First-principles data

With ωB97X-D3(BJ), we obtain for gaseous W(CO)4(NMe3)⁺ (doublet, rearranged, cation of: tetracarbonyl(trimethylamine)tungsten) a closest W-C distance of 2.019 angstrom and a W–N interatomic distance of 2.220 angstrom.